DFT results

Task: estimate the r²SCAN+rVV10 result for a surface W atom (bonded to 10 W, and to 2 F of the adsorbate; 0.1 Å above the adsorbate-free surface's top heavy atom) beside reacted NF3 (split into N (on W) and 3 × F (on W)) on pristine tungsten (110) substrate (coverage 0.88 per nm²) (remark: other products may be lower).
Answer: shortest W–W bond length 2.64 Å, upper end of the W–W bond-length range 3.29 Å, shortest surface–adsorbate W–F distance 2.10 Å and longest W–F bond length to the adsorbate 2.26 Å